First-principles data

[CCSD(T) on pairs of molecules (with Hartree-Fock, MP2 and D4 for the rest)] oxalonitrile (C₂N₂) [Pbca]: coupled-cluster CCSD(T) lattice energy E_latt = 35.7 kJ/mol
[CCSD(T) on pairs of molecules (with Hartree-Fock, MP2 and D4 for the rest)] I₃Br [P1̄]: coupled-cluster CCSD(T) lattice energy E_latt = 173.9 kJ/mol